With DFT-LDA, we obtain for FeNi$_5$Ga$_2$N$_2$ [I4/mmm, No. 139] (remark: doubtful: it includes the strain energy of another functional's geometry) an energy of formation of -0.31 eV/atom.